Simulation summary

[DFT (PBEsol)] C diffusion along the Σ7 (111) twist grain boundary in fcc Cu (remark: the same calculation in r2SCAN missed its lab check): substitutional C energy relative to the most stable C site there = 0.88 eV, energy difference between interstitial C and the most stable state of C there = 0.00 eV
[rev-vdW-DF2] migration of C atoms through the bulk iridium lattice (remark: the same calculation in r2SCAN missed its lab check): substitutional C energy relative to the most stable C site there = 0.78 eV, energy difference between interstitial C and the most stable state of C there = 0.00 eV
[rev-vdW-DF2] C diffusion along the coincidence interface of Cu(111) with two sheets of graphene, matched at 12:13 surface cells, rotated by 16.1°, graphene strained by -1.5% and -1.5% (remark: the same calculation in r2SCAN missed its lab check; an idealized interface): substitutional C energy relative to the most stable C site there = 0.71 eV, energy difference between interstitial C and the most stable state of C there = 0.00 eV